DFT results

Ni₂AuAg [Pmm2], uniaxial [100] strain of -1% by EAM (force field) => E(ε) − E(0) 0.521 meV per atom, tension-positive uniaxial stress -1.177 GPa
Co₇Ni [Pmm2], (001)-plane biaxial strain: +1.5%, cell clamped out of plane by PET-OMat-S (machine-learned potential) => E(ε) − E(0) 6.070 meV per atom, avg. in-plane stress (+ = tension) 5.937 GPa
CuAu-ordered Ga₀.₅Al₀.₅N [P4̄m2], uniaxial [001] strain of -1.5% by LDA => E(ε) − E(0) 1.353 meV per atom
pyrochlore Gd₂Sn₂O₇, (001)-plane biaxial strain: -4.5% by rigid-ion Morse (force field) => E(ε) − E(0) 59.10 meV per atom, avg. in-plane stress (+ = tension) -16.84 GPa